First-principles data

As measured, GaP (F-43m) has an electron affinity of 4 eV (300 K). r2SCAN gives the (10-10) surface of wurtzite GaP (P63mc) (6.6 Å film) an electron affinity of 3.77 eV.